Relaxed structures from a DFT study of SiH(NMe2)3 adsorbed on GaN(0001), with NH2 on three in four of the top Ga atoms and NH3 on the rest

They can include metastable forms and reference structures, such as a clean host or a free molecule. Learned potentials proposed many of the starting structures, and made any amorphous part.

A slab (C6Ga48H55N63Si), relaxed in r2SCAN+rVV10 with the first 57 atoms held:
173
Lattice="11.0056 0 0 -5.5028 9.5311 0 0 0 33" pbc="T T F"
H 1.828 0.011 5
H -0.904 1.588 5
H 1.828 3.165 5
H 7.331 3.188 5
H 4.598 4.766 5
H 7.33 6.342 5
H 1.827 6.365 5
H -0.904 7.942 5
H 1.828 9.52 5
N 7.339 0.003 6.02
N 4.586 1.588 5.954
N 10.085 1.588 6.02
N 1.836 3.18 6.02
N 7.339 3.174 6.02
N -0.917 4.766 5.954
N 4.582 4.766 6.02
N -3.667 6.357 6.02
N 1.836 6.351 6.02
N -0.921 7.942 6.02
N 4.586 7.943 5.954
N -3.667 9.528 6.02
Ga 3.708 0.068 6.603
Ga 0.917 1.588 6.64
Ga 6.341 1.589 6.604
Ga 3.708 3.109 6.603
Ga -1.795 3.245 6.604
Ga 0.839 4.766 6.603
Ga 6.42 4.766 6.64
Ga -1.795 6.286 6.603
Ga 3.708 6.422 6.603
Ga 0.917 7.943 6.64
Ga 6.342 7.943 6.603
Ga 3.708 9.463 6.604
N 3.668 0 8.56
N 9.171 0 8.56
N 0.917 1.589 8.56
N 6.42 1.589 8.56
N -1.834 3.177 8.56
N 3.668 3.177 8.56
N 0.917 4.766 8.56
N 6.42 4.766 8.56
N -1.834 6.354 8.56
N 3.668 6.354 8.56
N -4.586 7.943 8.56
N 0.917 7.943 8.56
Ga 1.834 0 9.198
Ga 7.337 0 9.198
Ga -0.917 1.589 9.198
Ga 4.586 1.589 9.198
Ga 1.834 3.177 9.198
Ga 7.337 3.177 9.198
Ga -0.917 4.766 9.198
Ga 4.586 4.766 9.198
Ga -3.668 6.354 9.198
Ga 1.834 6.354 9.198
Ga -0.917 7.943 9.198
Ga 4.586 7.943 9.198
N 1.835 0.004 11.144
N -0.912 1.586 11.138
N 4.586 1.587 11.146
N 1.83 3.172 11.137
N 7.337 3.182 11.137
N -0.919 4.766 11.146
N 4.591 4.765 11.136
N 1.832 6.36 11.136
N 7.333 6.354 11.144
N -0.915 7.941 11.143
N 4.587 7.944 11.146
N 1.83 9.529 11.137
Ga 9.164 0.005 11.783
Ga 0.916 1.588 11.805
Ga 6.428 1.592 11.782
Ga 3.664 3.182 11.777
Ga 9.171 3.169 11.782
Ga 0.923 4.767 11.777
Ga 6.42 4.765 11.802
Ga 3.667 6.349 11.777
Ga -1.84 6.357 11.789
Ga -4.582 7.947 11.791
Ga 0.917 7.944 11.802
Ga -1.833 9.526 11.79
N 9.156 0.005 13.725
N 0.917 1.587 13.745
N 6.432 1.599 13.723
N 3.66 3.185 13.715
N 9.175 3.162 13.724
N 0.926 4.769 13.716
N 6.42 4.764 13.74
N 3.667 6.345 13.715
N -1.846 6.353 13.741
N 0.917 7.945 13.74
N -4.584 7.955 13.745
N -1.825 9.525 13.743
Ga 4.592 1.602 14.283
Ga -0.911 4.758 14.282
Ga 4.572 7.941 14.286
Ga 1.845 0.014 14.405
Ga 7.323 0.002 14.401
Ga 10.093 1.576 14.401
Ga 1.83 3.18 14.394
Ga 7.345 3.187 14.399
Ga 4.585 4.762 14.394
Ga 1.839 6.357 14.392
Ga 7.319 6.353 14.401
Ga -0.908 7.928 14.402
N 7.187 0.073 16.317
N 1.992 0.163 16.309
N 10.103 1.417 16.317
N 4.638 1.697 16.273
N 1.729 3.198 16.31
N 7.478 3.263 16.315
N -0.87 4.657 16.269
N 4.614 4.664 16.308
N 1.905 6.433 16.304
N 7.11 6.386 16.298
N -0.831 7.734 16.298
N 4.471 7.935 16.279
H 4.681 2.701 16.536
H -0.024 4.113 16.527
H 3.577 7.474 16.541
H 5.475 1.183 16.591
H 3.777 1.28 16.637
H 1.841 2.221 16.591
H -1.736 4.179 16.573
H 5.409 5.244 16.589
H 0.999 6.821 16.581
H 5.259 7.394 16.645
H 4.498 8.919 16.594
H 8.055 0.437 16.702
H -0.069 1.87 16.683
H 9.346 1.977 16.704
H 7.358 2.328 16.696
H 2.555 3.645 16.701
H 6.679 3.77 16.686
H 3.817 5.161 16.697
H 1.882 5.495 16.694
H -0.803 5.597 16.668
H -3.647 7.278 16.706
H -1.712 7.474 16.722
H 1.65 8.654 16.68
H -2.863 9.02 16.7
H 1.121 0.086 16.825
H 7.615 5.674 16.815
H -0.464 8.523 16.819
H -2.67 7.587 18.535
H 0.59 4.883 18.635
H 3.773 0.136 18.783
H -1.44 3.674 18.917
H 5.504 0.367 19.106
H 0.719 6.561 19.185
C 0.338 5.575 19.448
H 6.269 7.681 19.507
C 4.538 0.102 19.562
N -1.096 5.617 19.664
C -1.67 4.291 19.796
Si -2.016 7.062 19.762
H 8.252 4.351 19.895
N -0.918 8.318 20.163
H 4.295 0.879 20.299
H 0.871 5.222 20.344
C 6.316 7.238 20.503
H 5.554 6.449 20.556
H -1.269 3.766 20.675
N -3.37 6.698 20.752
H 1.04 8.446 20.943
H 6.041 8.013 21.233
C 0.013 8.231 21.267
H 0.003 7.228 21.697
C -3.247 6.076 22.052
H -0.239 8.944 22.064
H 7.056 5.238 22.16
H -2.237 5.685 22.192
H -3.453 6.785 22.866

A slab (C6Ga48H55N63Si), relaxed in r2SCAN+rVV10 with the first 57 atoms held:
173
Lattice="11.0056 0 0 -5.5028 9.5311 0 0 0 33" pbc="T T F"
H 1.828 0.011 5
H -0.904 1.588 5
H 1.828 3.165 5
H 7.331 3.188 5
H 4.598 4.766 5
H 7.33 6.342 5
H 1.827 6.365 5
H -0.904 7.942 5
H 1.828 9.52 5
N 7.339 0.003 6.02
N 4.586 1.588 5.954
N 10.085 1.588 6.02
N 1.836 3.18 6.02
N 7.339 3.174 6.02
N -0.917 4.766 5.954
N 4.582 4.766 6.02
N -3.667 6.357 6.02
N 1.836 6.351 6.02
N -0.921 7.942 6.02
N 4.586 7.943 5.954
N -3.667 9.528 6.02
Ga 3.708 0.068 6.603
Ga 0.917 1.588 6.64
Ga 6.341 1.589 6.604
Ga 3.708 3.109 6.603
Ga -1.795 3.245 6.604
Ga 0.839 4.766 6.603
Ga 6.42 4.766 6.64
Ga -1.795 6.286 6.603
Ga 3.708 6.422 6.603
Ga 0.917 7.943 6.64
Ga 6.342 7.943 6.603
Ga 3.708 9.463 6.604
N 3.668 0 8.56
N 9.171 0 8.56
N 0.917 1.589 8.56
N 6.42 1.589 8.56
N -1.834 3.177 8.56
N 3.668 3.177 8.56
N 0.917 4.766 8.56
N 6.42 4.766 8.56
N -1.834 6.354 8.56
N 3.668 6.354 8.56
N -4.586 7.943 8.56
N 0.917 7.943 8.56
Ga 1.834 0 9.198
Ga 7.337 0 9.198
Ga -0.917 1.589 9.198
Ga 4.586 1.589 9.198
Ga 1.834 3.177 9.198
Ga 7.337 3.177 9.198
Ga -0.917 4.766 9.198
Ga 4.586 4.766 9.198
Ga -3.668 6.354 9.198
Ga 1.834 6.354 9.198
Ga -0.917 7.943 9.198
Ga 4.586 7.943 9.198
N 1.835 0.003 11.144
N -0.912 1.585 11.138
N 4.587 1.587 11.146
N 1.831 3.172 11.137
N 7.337 3.183 11.139
N -0.919 4.765 11.146
N 4.593 4.764 11.137
N 1.833 6.359 11.136
N 7.333 6.353 11.143
N -0.915 7.939 11.144
N 4.587 7.944 11.146
N 1.829 9.529 11.137
Ga 9.164 0.004 11.782
Ga 0.917 1.588 11.803
Ga 6.427 1.593 11.784
Ga 3.665 3.181 11.779
Ga 9.171 3.168 11.782
Ga 0.923 4.766 11.777
Ga 6.421 4.766 11.806
Ga 3.667 6.347 11.777
Ga -1.841 6.354 11.789
Ga -4.581 7.946 11.79
Ga 0.919 7.943 11.8
Ga -1.833 9.526 11.79
N 9.156 0.004 13.724
N 0.917 1.586 13.742
N 6.431 1.599 13.727
N 3.663 3.184 13.718
N 9.174 3.161 13.723
N 0.927 4.766 13.716
N 6.423 4.767 13.747
N -1.847 6.347 13.74
N 3.666 6.343 13.715
N 0.92 7.943 13.738
N -4.584 7.952 13.743
N -1.825 9.524 13.742
Ga 4.59 1.6 14.291
Ga -0.909 4.753 14.283
Ga 4.572 7.94 14.282
Ga 1.845 0.012 14.402
Ga 7.323 0.002 14.401
Ga 10.094 1.575 14.397
Ga 1.831 3.178 14.395
Ga 7.346 3.188 14.402
Ga 4.586 4.761 14.396
Ga 1.839 6.355 14.392
Ga 7.321 6.357 14.41
Ga -0.907 7.924 14.39
N 7.186 0.071 16.318
N 1.971 0.171 16.298
N 10.101 1.426 16.313
N 4.646 1.696 16.283
N 1.734 3.192 16.31
N 7.479 3.277 16.319
N -0.856 4.667 16.276
N 4.623 4.671 16.31
N 1.904 6.428 16.307
N 7.121 6.412 16.314
N -0.84 7.717 16.285
N 4.463 7.936 16.273
H 4.695 2.701 16.543
H -0.009 4.128 16.542
H 3.571 7.47 16.534
H 5.486 1.181 16.597
H 1.848 2.211 16.58
H -1.722 4.197 16.59
H 5.413 5.258 16.588
H -0.788 5.622 16.638
H 1 6.819 16.585
H 5.253 7.405 16.648
H 4.484 8.921 16.584
H 8.05 0.445 16.703
H 3.793 1.285 16.669
H -0.067 1.879 16.67
H 9.348 1.992 16.698
H 7.367 2.344 16.709
H 2.557 3.639 16.705
H 6.673 3.779 16.682
H 3.822 5.157 16.704
H 1.88 5.49 16.696
H -3.654 7.314 16.714
H -1.749 7.507 16.678
H 1.657 8.654 16.684
H -2.855 9.089 16.734
H 1.105 0.099 16.82
H 7.626 5.704 16.835
H -0.471 8.511 16.796
H -1.584 9.117 18.544
H 10.893 0.105 18.617
H -1.057 6.817 18.798
H 1.03 2.155 19.073
H -2.264 5.556 19.114
H 6.072 8.092 19.177
H 5.76 0.533 19.531
C -5.135 9.125 19.462
C -1.709 6.393 19.563
N 1.592 0.269 19.847
Si -2.357 9.078 19.814
C 1.398 1.699 20.003
N -2.617 7.398 20.076
H 2.337 2.184 20.268
H 5.141 9.118 20.285
H -1.072 5.971 20.354
C 5.521 0.792 20.564
H 5.709 1.867 20.694
H 0.664 1.913 20.791
H 6.892 6.084 20.769
N 4.143 0.468 20.863
C -3.461 6.887 21.137
H 6.221 0.253 21.218
H -4.096 7.679 21.537
H -2.867 6.475 21.965
C 3.763 0.782 22.223
H 2.714 0.533 22.39
H 3.891 1.853 22.433
H 4.367 0.229 22.956

A slab (C6Ga48H55N63Si), relaxed in r2SCAN+rVV10 with the first 57 atoms held:
173
Lattice="11.0056 0 0 -5.5028 9.5311 0 0 0 33" pbc="T T F"
H 1.828 0.011 5
H -0.904 1.588 5
H 1.828 3.165 5
H 7.331 3.188 5
H 4.598 4.766 5
H 7.33 6.342 5
H 1.827 6.365 5
H -0.904 7.942 5
H 1.828 9.52 5
N 7.339 0.003 6.02
N 4.586 1.588 5.954
N 10.085 1.588 6.02
N 1.836 3.18 6.02
N 7.339 3.174 6.02
N -0.917 4.766 5.954
N 4.582 4.766 6.02
N -3.667 6.357 6.02
N 1.836 6.351 6.02
N -0.921 7.942 6.02
N 4.586 7.943 5.954
N -3.667 9.528 6.02
Ga 3.708 0.068 6.603
Ga 0.917 1.588 6.64
Ga 6.341 1.589 6.604
Ga 3.708 3.109 6.603
Ga -1.795 3.245 6.604
Ga 0.839 4.766 6.603
Ga 6.42 4.766 6.64
Ga -1.795 6.286 6.603
Ga 3.708 6.422 6.603
Ga 0.917 7.943 6.64
Ga 6.342 7.943 6.603
Ga 3.708 9.463 6.604
N 3.668 0 8.56
N 9.171 0 8.56
N 0.917 1.589 8.56
N 6.42 1.589 8.56
N -1.834 3.177 8.56
N 3.668 3.177 8.56
N 0.917 4.766 8.56
N 6.42 4.766 8.56
N -1.834 6.354 8.56
N 3.668 6.354 8.56
N -4.586 7.943 8.56
N 0.917 7.943 8.56
Ga 1.834 0 9.198
Ga 7.337 0 9.198
Ga -0.917 1.589 9.198
Ga 4.586 1.589 9.198
Ga 1.834 3.177 9.198
Ga 7.337 3.177 9.198
Ga -0.917 4.766 9.198
Ga 4.586 4.766 9.198
Ga -3.668 6.354 9.198
Ga 1.834 6.354 9.198
Ga -0.917 7.943 9.198
Ga 4.586 7.943 9.198
N 1.837 0.003 11.144
N -0.911 1.586 11.137
N 4.587 1.587 11.146
N 1.831 3.172 11.136
N 7.338 3.184 11.138
N -0.919 4.766 11.146
N 4.594 4.766 11.136
N 1.833 6.36 11.136
N 7.334 6.354 11.144
N -0.915 7.941 11.145
N 4.588 7.945 11.146
N 1.83 9.529 11.137
Ga 9.165 0.005 11.782
Ga 0.917 1.587 11.804
Ga 6.428 1.593 11.783
Ga 3.666 3.183 11.776
Ga 9.172 3.169 11.782
Ga 0.924 4.767 11.776
Ga 6.422 4.766 11.805
Ga 3.667 6.349 11.777
Ga -1.84 6.356 11.79
Ga -4.581 7.947 11.792
Ga 0.918 7.944 11.801
Ga -1.833 9.527 11.792
N 9.158 0.006 13.723
N 0.919 1.585 13.742
N 6.433 1.601 13.724
N 3.664 3.188 13.712
N 9.176 3.162 13.724
N 0.928 4.769 13.714
N 6.424 4.768 13.745
N -1.845 6.349 13.742
N 3.666 6.346 13.715
N 0.92 7.944 13.739
N -4.582 7.954 13.746
N -1.824 9.525 13.747
Ga 4.592 1.605 14.286
Ga -0.907 4.754 14.284
Ga 4.572 7.943 14.286
Ga 1.846 0.013 14.41
Ga 7.324 0.003 14.397
Ga 10.095 1.576 14.398
Ga 1.833 3.179 14.387
Ga 7.348 3.189 14.402
Ga 4.587 4.765 14.392
Ga 1.839 6.356 14.393
Ga 7.322 6.357 14.407
Ga -0.906 7.925 14.397
N 7.188 0.073 16.312
N 1.968 0.171 16.31
N 10.103 1.42 16.314
N 4.653 1.727 16.271
N 1.75 3.202 16.3
N 7.485 3.277 16.318
N -0.85 4.667 16.277
N 4.625 4.68 16.306
N 1.907 6.427 16.308
N 7.124 6.414 16.312
N -0.844 7.712 16.294
N 4.466 7.942 16.279
H 4.706 2.735 16.523
H -0.002 4.129 16.54
H 3.575 7.477 16.541
H 5.487 1.211 16.593
H 1.859 2.221 16.578
H -1.715 4.196 16.591
H 5.42 5.263 16.582
H -0.781 5.622 16.64
H 1.006 6.819 16.591
H 4.488 8.927 16.59
H 8.055 0.442 16.696
H 3.803 1.327 16.674
H -0.059 1.857 16.673
H 9.358 1.991 16.704
H 7.372 2.345 16.709
H 2.587 3.641 16.674
H 6.683 3.782 16.685
H 3.828 5.172 16.701
H 1.88 5.486 16.692
H -3.656 7.323 16.699
H 5.256 7.409 16.651
H -1.76 7.499 16.672
H 1.655 8.655 16.676
H -2.847 9.103 16.75
H 1.104 0.097 16.834
H 7.635 5.713 16.837
H -0.487 8.509 16.809
H -1.259 9.525 18.423
H 0.896 2.314 18.738
H 6.458 0.337 18.966
H 2.759 3.776 18.95
H -1.726 7.335 19.01
H 0.935 0.692 19.456
C 1.235 1.729 19.602
H -3.288 6.785 19.645
Si 3.746 0.492 19.731
N 2.675 1.829 19.753
C 3.124 3.207 19.815
H 4.212 3.255 19.82
H 7.072 1.72 19.881
C -2.366 7.329 19.894
C 6.516 0.775 19.964
N -2.66 8.682 20.316
N 5.191 0.997 20.502
H 0.712 2.116 20.488
H 7.107 0.101 20.6
H 2.749 3.71 20.718
H -1.848 6.755 20.677
H -4.433 8.25 21.373
C -3.457 8.732 21.524
H 1.866 0.235 21.819
C 5.198 1.588 21.821
H 5.708 2.562 21.822
H 4.177 1.749 22.173
H -2.963 8.218 22.36
H 5.713 0.947 22.55

A slab (C6Ga48H55N63Si), relaxed in r2SCAN+rVV10 with the first 57 atoms held:
173
Lattice="11.0056 0 0 -5.5028 9.5311 0 0 0 33" pbc="T T F"
H 1.828 0.011 5
H -0.904 1.588 5
H 1.828 3.165 5
H 7.331 3.188 5
H 4.598 4.766 5
H 7.33 6.342 5
H 1.827 6.365 5
H -0.904 7.942 5
H 1.828 9.52 5
N 7.339 0.003 6.02
N 4.586 1.588 5.954
N 10.085 1.588 6.02
N 1.836 3.18 6.02
N 7.339 3.174 6.02
N -0.917 4.766 5.954
N 4.582 4.766 6.02
N -3.667 6.357 6.02
N 1.836 6.351 6.02
N -0.921 7.942 6.02
N 4.586 7.943 5.954
N -3.667 9.528 6.02
Ga 3.708 0.068 6.603
Ga 0.917 1.588 6.64
Ga 6.341 1.589 6.604
Ga 3.708 3.109 6.603
Ga -1.795 3.245 6.604
Ga 0.839 4.766 6.603
Ga 6.42 4.766 6.64
Ga -1.795 6.286 6.603
Ga 3.708 6.422 6.603
Ga 0.917 7.943 6.64
Ga 6.342 7.943 6.603
Ga 3.708 9.463 6.604
N 3.668 0 8.56
N 9.171 0 8.56
N 0.917 1.589 8.56
N 6.42 1.589 8.56
N -1.834 3.177 8.56
N 3.668 3.177 8.56
N 0.917 4.766 8.56
N 6.42 4.766 8.56
N -1.834 6.354 8.56
N 3.668 6.354 8.56
N -4.586 7.943 8.56
N 0.917 7.943 8.56
Ga 1.834 0 9.198
Ga 7.337 0 9.198
Ga -0.917 1.589 9.198
Ga 4.586 1.589 9.198
Ga 1.834 3.177 9.198
Ga 7.337 3.177 9.198
Ga -0.917 4.766 9.198
Ga 4.586 4.766 9.198
Ga -3.668 6.354 9.198
Ga 1.834 6.354 9.198
Ga -0.917 7.943 9.198
Ga 4.586 7.943 9.198
N 1.836 0.005 11.143
N -0.912 1.586 11.139
N 4.586 1.587 11.146
N 1.83 3.172 11.137
N 7.338 3.182 11.137
N -0.919 4.766 11.146
N 4.591 4.765 11.136
N 1.832 6.36 11.136
N 7.333 6.354 11.144
N -0.915 7.941 11.144
N 4.586 7.945 11.146
N 1.829 9.529 11.137
Ga 9.164 0.005 11.782
Ga 0.917 1.588 11.806
Ga 6.427 1.593 11.783
Ga 3.664 3.182 11.777
Ga 9.171 3.169 11.784
Ga 0.923 4.766 11.777
Ga 6.42 4.764 11.801
Ga 3.667 6.349 11.777
Ga -1.839 6.356 11.79
Ga -4.582 7.949 11.788
Ga 0.917 7.944 11.803
Ga -1.834 9.527 11.79
N 9.156 0.006 13.724
N 0.917 1.586 13.747
N 6.432 1.6 13.725
N 3.661 3.185 13.716
N 9.175 3.162 13.726
N 0.927 4.767 13.715
N 6.419 4.763 13.739
N 3.666 6.345 13.715
N -1.845 6.35 13.744
N 0.916 7.944 13.741
N -4.585 7.958 13.739
N -1.826 9.526 13.743
Ga 4.591 1.602 14.286
Ga -0.908 4.756 14.288
Ga 4.572 7.942 14.285
Ga 1.845 0.013 14.408
Ga 7.323 0.002 14.398
Ga 10.093 1.576 14.403
Ga 1.831 3.179 14.395
Ga 7.346 3.189 14.401
Ga 4.585 4.761 14.393
Ga 1.838 6.356 14.391
Ga 7.315 6.356 14.391
Ga -0.911 7.929 14.402
N 7.19 0.069 16.315
N 1.995 0.155 16.313
N 10.103 1.415 16.319
N 4.643 1.692 16.279
N 1.734 3.19 16.309
N 7.475 3.273 16.318
N -0.846 4.652 16.278
N 4.614 4.665 16.308
N 1.898 6.433 16.303
N 7.097 6.403 16.286
N -0.832 7.746 16.296
N 4.472 7.939 16.278
H 4.685 2.696 16.542
H -0.001 4.105 16.535
H 3.581 7.474 16.542
H 5.485 1.181 16.591
H 1.847 2.212 16.587
H -1.712 4.184 16.592
H 5.403 5.253 16.588
H 0.991 6.826 16.573
H 5.265 7.401 16.639
H 4.497 8.923 16.592
H 8.056 0.439 16.7
H 3.787 1.273 16.651
H -0.062 1.857 16.683
H 9.354 1.982 16.71
H 7.369 2.337 16.702
H 2.556 3.64 16.703
H 6.664 3.767 16.683
H 3.812 5.155 16.696
H 1.873 5.498 16.703
H -0.773 5.593 16.672
H -3.624 7.292 16.679
H -1.691 7.451 16.742
H 1.663 8.648 16.669
H -2.837 9.033 16.701
H 1.132 0.065 16.837
H 7.6 5.683 16.793
H -0.46 8.53 16.821
H -2.208 6.183 18.418
H 0.293 9.303 18.782
H 6.64 6.876 18.948
H 1.597 7.31 18.897
H -2.287 3.961 18.988
H -4.744 8.469 19.63
H -1.3 9.378 19.568
Si -1.698 6.596 19.75
C -0.282 9.002 19.67
H -0.952 3.12 19.792
H 1.024 5.92 19.827
C 1.059 7.009 19.805
N -0.283 7.56 19.827
C -1.784 3.822 19.947
C 6.675 7.476 19.859
N -2.971 7.584 20.347
N -1.308 5.088 20.465
H 0.182 9.498 20.534
H 8.51 3.343 20.634
H 6.008 7.008 20.597
H 1.644 7.353 20.669
H -3.231 9.367 21.442
C -2.875 8.337 21.579
H 0.203 4.304 21.712
C -0.67 4.97 21.758
H -1.839 8.382 21.919
H -0.328 5.946 22.105
H -3.477 7.885 22.381
H -1.356 4.56 22.513
